{"formula": "C2H4N2S2", "sg": "No. 14", "case": "at a pressure of 4 GPa", "xc": "evGW@r2SCAN", "calculated band gap [eV]": 4.23}
{"formula": "N2 Ra1", "sg": "No. 15", "case": "(010) plane strained biaxially by +1.5%, remaining dimensions unchanged", "xc": "DFT-PBEsol", "density of states within about 0.2 eV of the Fermi level [states/eV per atom]": 0.577, "energy relative to the unstrained cell [meV/atom]": 2.810, "mean in-plane stress, positive in tension [GPa]": 1.694}
{"formula": "Ga2 S1 Ti4", "sg": "No. 12", "xc": "PET-OMat-S (machine-learned potential)", "lowest optical phonon at the zone centre (negative if imaginary) [cm⁻¹]": 106.3}
{"formula": "Te4 Ti3", "sg": "No. 148", "xc": "DFT-PBEsol", "volume [Å³/atom]": 27.0}